At the r²SCAN level, Zn substituting for Al at an IDB*-type inversion domain boundary on (10-10) in AlN (P6_3mc, #186) (charge -1) shows a Bader charge of Zn at the site nearest the fault plane of 1.09 e, a distance between zinc and its closest atom, for Zn on the site nearest the fault plane of 1.979 Å, a Q_Bader(Zn), far from the fault of 1.10 e and a nearest-neighbor distance of Zn far from the fault of 2.012 Å. At the r²SCAN level, a nitrogen atom occupying an oxygen lattice site in InGaZnO4 (P2/m, #10) (Ga and Zn ordered in rows, charge -1, on the O site with 2 Ga at 1.90 Å and 2 Zn at 1.99 to 2.34 Å, atom: Zn with 1 N at 1.93 Å and 4 O at 2.00 to 2.48 Å, 1.9 Å from the defect) shows a QTAIM atomic charge of Zn in the ground state of 1.26 e and a defect-induced change in the Bader charge on zinc of -0.07 e. According to r²SCAN, one Zn interstitial in carbon-doped oxide (SiCOH) with a methyl-to-Si ratio of 1/3 (charge 0, mean over cells) (remark: the glass is a bond-switching model) has a Bader charge of zinc (Zn) at the beginning of the diffusion hop of 0.07 e, a net magnetic moment (spin) before the hop of 0 μB, a closest-atom distance from Zn at the starting site for migration of 3.01 Å and an initial-state strain energy of the glass matrix for migration of 0.01 eV. According to r²SCAN, Zn substituting for Ga at the I2 intrinsic stacking fault on (0001) in GaN (P6_3mc, #186) (charge -1) has a Bader charge of Zn at the site nearest the fault plane of 1.11 e, a distance between zinc and its closest atom, for Zn on the site nearest the fault plane of 2.015 Å, a Q_Bader(Zn), far from the fault of 1.12 e and a nearest-neighbor distance of Zn far from the fault of 2.02 Å. At the r²SCAN level, a copper atom occupying a zinc lattice site complexed with a missing oxygen atom in ZnO (charge +1, atom: Zn with 3 O at 1.89 to 1.90 Å, 2.4 Å from the defect) shows a QTAIM atomic charge of Zn in the ground state of 1.20 e and a defect-induced change in the Bader charge on zinc of -0.07 e. According to r2SCAN on r2SCAN+rVV10 geometries, a surface Zn atom (bonded to 4 S; 2.0 Å below the surface's top heavy atom; one of 6 alike) of bare zinc-blende ZnS(110) has a Q_Bader of Zn (ground state) of 0.93 e and a q_Bader(Zn) with the core hole (hole charge included) of 1.42 e. According to r2SCAN (VASP), Zn substituting for Ga at an extrinsic stacking fault (ESF) on (111) in GaAs (F-43m, #216) (charge -1) has a Bader charge of Zn at the site nearest the fault plane of 0.6 e, a closest zinc–arsenic contact at the position nearest the plane of the fault of 2.431 Å, a Zn off-site displacement (site nearest the fault plane) of 0.00 Å, a Q_Bader(Zn), far from the fault of 0.5 e, a d_min(Zn–As) far from the fault of 2.434 Å and a Zn off-site displacement (far from the fault plane) of 0.01 Å. According to r²SCAN, an extra Zn atom in amorphous AlN (charge 0, mean over cells' lowest sites) (remark: a learned potential made the glass) has a Bader charge of Zn of -0.11 e and a total spin moment of the cell of 0 μB. At the r²SCAN level, Zn on In's site at the inversion domain boundary of the type IDB* on (10-10) in InN (P63mc) (charge -1) shows a Bader charge of Zn at the site nearest the fault plane of 1.12 e, a distance between zinc and its closest atom, for Zn on the site nearest the fault plane of 2.051 Å, a Q_Bader(Zn), far from the fault of 1.12 e and a nearest-neighbor distance of Zn far from the fault of 2.076 Å. At the r²SCAN level, Ru-site Zn at the energy barrier top for 1/3[1-100] shear on (0001) in Ru (P6_3/mmc, #194) shows a Bader charge of Zn at the site nearest the fault plane of 0.30 e, a distance between zinc and its closest atom, for Zn on the site nearest the fault plane of 2.635 Å, a Q_Bader(Zn), far from the fault of 0.32 e, a nearest-neighbor distance of Zn far from the fault of 2.671 Å and a relaxation volume at a bulk-like site far from the fault plane of 0.2 Å³. At the r²SCAN level, Zn migration by the interstitial mechanism in HfN (Fm-3m) shows a q_Bader(Zn) at the transition state of 0.44 e, a m_Zn at the TS of 0.0 μB, a relaxation volume at the saddle point of 20.9 Å³, a closest Zn-N contact in the saddle-point configuration of 1.84 Å and a closest Zn-Hf contact in the saddle-point configuration of 2.23 Å. According to r²SCAN, amorphous ZrO2 with one added Zn atom (charge +2, mean over cells) (remark: a learned potential made the glass) has a Bader charge of zinc (Zn) at the beginning of the diffusion hop of 1.33 e, a net magnetic moment (spin) before the hop of 0 μB, a closest-atom distance from Zn at the starting site for migration of 1.94 Å and an initial-state strain energy of the glass matrix for migration of 2.11 eV. According to r²SCAN, amorphous MgAl2O4 with one added Zn atom (charge +2, mean over cells) (remark: a learned potential made the glass) has a Bader charge of zinc (Zn) at the saddle point of the diffusion hop of 1.31 e, a total magnetic moment at the transition state of migration of 0 μB, a distance from Zn to its nearest atom at the transition state of migration of 1.89 Å and a strain energy of the glass at the transition state of migration of 4.54 eV. At the r²SCAN level, amorphous CaMgSi2O6 with one added Zn atom (charge +1, mean over cells' lowest sites) (remark: a learned potential made the glass) shows a Bader charge of Zn of 0.77 e and a total spin moment of the cell of 1 μB. At the r2SCAN+rVV10 level, single Zn atom on freestanding 1H-WS2 monolayer with two adjacent S vacancies in the top S layer (where it lands from below) shows a Bader charge of Zn of 0.07 e, a site-projected moment of Zn (Hirshfeld scheme) of 0.00 μB, a total spin moment of the cell of 0 μB and a shortest Zn-S distance of 3.31 Å. At the r²SCAN level, a zinc atom occupying a copper lattice site in CuAl2 (I4/mcm, #140) shows a Bader charge on Zn of -1.50 e, a local magnetic moment on Zn of 0.0 μB, a defect relaxation volume of 4.2 Å³, a minimum Zn-Cu distance of 2.38 Å and a minimum Zn-Al distance of 2.62 Å. At the r²SCAN level, a zinc atom occupying a nitrogen lattice site in WN (Pm-3m, #221) shows a Bader charge on Zn of 0.52 e, a local magnetic moment on Zn of 0.0 μB, a defect relaxation volume of 6.8 Å³, a minimum Zn-N distance of 2.14 Å and a minimum Zn-W distance of 2.66 Å. According to r²SCAN, zinc diffusion by exchange with a vacancy in NiSi (Pnma, #62) (on Si's site, paired with a vacancy of Si, axes b < a < c) has a Q_Bader(Zn), lowest-energy state of 0.35 e, a m_Zn, lowest-energy state of 0.0 μB, a ΔV_rel (ground state) of -4.5 Å³, a closest Zn-Ni contact in the lowest-energy structure of 2.40 Å and a closest Zn-Si contact in the lowest-energy structure of 2.64 Å. At the r²SCAN level, Mo-site Zn at the energy barrier top for 1/2[11-1] shear on (112) in Mo (Im-3m, #229) shows a Bader charge of Zn at the site nearest the fault plane of -0.25 e, a distance between zinc and its closest atom, for Zn on the site nearest the fault plane of 2.674 Å, a Q_Bader(Zn), far from the fault of -0.15 e, a nearest-neighbor distance of Zn far from the fault of 2.756 Å and a relaxation volume at a bulk-like site far from the fault plane of -1.6 Å³. At the rev-vdW-DF2 level, one Zn atom on free-standing pristine monolayer 1H-NbS2 (where it lands) shows a Bader charge of Zn of 0.81 e, a site-projected moment of Zn (Hirshfeld scheme) of 0.00 μB, a total spin moment of the cell of 0 μB, a shortest Zn-S distance of 2.30 Å and a shortest Zn-Nb distance of 2.85 Å. According to r²SCAN, Zn on W's site at the top of the slip by 1/2[1-11] on (110) in W (Im-3m) has a Bader charge of Zn at the site nearest the fault plane of -0.09 e, a distance between zinc and its closest atom, for Zn on the site nearest the fault plane of 2.727 Å, a Q_Bader(Zn), far from the fault of 0.00 e, a nearest-neighbor distance of Zn far from the fault of 2.764 Å and a relaxation volume at a bulk-like site far from the fault plane of -1.7 Å³. At the r²SCAN level, one Zn interstitial in FSG (SiOF) with 7% F (charge 0, mean over cells) (remark: the glass is a bond-switching model) shows a Bader charge of zinc (Zn) at the saddle point of the diffusion hop of 0.14 e, a total magnetic moment at the transition state of migration of 0 μB, a distance from Zn to its nearest atom at the transition state of migration of 2.66 Å and a strain energy of the glass at the transition state of migration of 0.40 eV. According to r2SCAN+rVV10, one Zn atom on free-standing monolayer h-BN with a 21.8° tilt boundary of pentagons and heptagons, with N-N bonds (where it lands from below) has a Bader charge of Zn of 0.03 e, a site-projected moment of Zn (Hirshfeld scheme) of 0.00 μB, a total spin moment of the cell of 0 μB, a shortest Zn-N distance of 3.29 Å and a shortest Zn-B distance of 3.64 Å. According to r²SCAN, brittle cleavage along a (111) sheet of Zn solutes occupying Al lattice sites in Al (Fm-3m, #225) (3.63 Zn per nm² or 1 per 4 primitive cells of the plane, neutral cell, cut between atomic planes 2.30 Å apart, with Zn in the crystal before cleaving) has a Bader charge on Zn of -0.60 e, a minimum Zn-Al distance of 2.809 Å and a dilation normal to the plane of the sheet of -0.01 Å. According to r2SCAN on r2SCAN+rVV10 geometries, a Zn atom (bonded to 2 C, and to 2 Al and 2 Ru of the surface) of intact adsorbed ZnEt2 on pristine RuAl (110) facet (coverage 1.00 per nm²) (remark: at best metastable, as a reacted form is lower) has a Q_Bader of Zn (ground state) of 0.42 e, a q_Bader(Zn) with the core hole (hole charge included) of 0.67 e and a screening electrons gained by the adsorbate with the core hole (Bader count, which overstates charge transfer) of 0.82. At the r2SCAN (VASP) level, Zn on Ag's site at the intrinsic stacking fault on (111) in Ag (Fm-3m) shows a Bader charge of Zn at the site nearest the fault plane of 0.3 e, a closest zinc–silver contact at the position nearest the plane of the fault of 2.877 Å, a Zn off-site displacement (site nearest the fault plane) of 0.00 Å, a Q_Bader(Zn), far from the fault of 0.3 e, a d_min(Zn–Ag) far from the fault of 2.872 Å and a Zn off-site displacement (far from the fault plane) of 0.00 Å. According to r²SCAN, amorphous TiN with one added Zn atom (relaxed from the largest voids, mean over sites) (remark: a learned potential made the glass) has a Bader partial charge of zinc at rest, not at the saddle point of 0.33 e, a Bader volume of Zn at its equilibrium site of 13.1 Å³, an atomic magnetic moment of Zn at a local energy minimum of 0.0 μB and a separation of the zinc atom from its closest neighbor in the relaxed state of 2.00 Å. According to r²SCAN, amorphous Ta2O5 with one added Zn atom (charge +2, mean over cells) (remark: a learned potential made the glass) has a Bader charge of zinc (Zn) at the beginning of the diffusion hop of 1.41 e, a net magnetic moment (spin) before the hop of 0 μB, a closest-atom distance from Zn at the starting site for migration of 1.94 Å and an initial-state strain energy of the glass matrix for migration of 1.90 eV. At the r²SCAN level, Zn on Cd's site at the coherent twin boundary on (111) in CdTe (F-43m) (a rotation twin, charge 0) shows a Bader charge of Zn at the site nearest the fault plane of 0.63 e, a distance between zinc and its closest atom, for Zn on the site nearest the fault plane of 2.684 Å, a Q_Bader(Zn), far from the fault of 0.63 e, a nearest-neighbor distance of Zn far from the fault of 2.681 Å and a relaxation volume at a bulk-like site far from the fault plane of -14.7 Å³. According to r²SCAN, a fluorine atom occupying an oxygen lattice site complexed with a zinc atom occupying a tin lattice site in rutile SnO2 (P4_2/mnm, #136) (charge -1, atom: Zn with 5 O at 1.99 to 2.11 Å and 1 F at 2.37 Å, part of the defect) has a QTAIM atomic charge of Zn in the ground state of 1.42 e. According to r²SCAN, zinc diffusion by exchange with a vacancy in ZrN (Fm-3m, #225) (on N's site, paired with a vacancy of N) has a q_Bader(Zn) at the transition state of -1.13 e, a m_Zn at the TS of 0.0 μB, a relaxation volume at the saddle point of 18.9 Å³, a closest Zn-N contact in the saddle-point configuration of 1.99 Å and a closest Zn-Zr contact in the saddle-point configuration of 2.44 Å. At the r²SCAN level, one excess Zn atom in amorphous carbon hydrogenated to 36 at.% H (charge 0, mean over cells) (remark: the glass is a bond-switching model) shows a Bader charge of zinc (Zn) at the saddle point of the diffusion hop of 0.23 e, a total magnetic moment at the transition state of migration of 0 μB, a distance from Zn to its nearest atom at the transition state of migration of 2.07 Å and a strain energy of the glass at the transition state of migration of 0.44 eV.